Computed values

GGA-PBEsol gives intergranular diffusion of Co along the Σ9 (221)[11̄0] symmetric tilt boundary in fcc Cu (remark: the same calculation in r2SCAN missed its lab check) a segregation energy from its most stable site in bulk Cu (negative if bound) of -0.01 eV.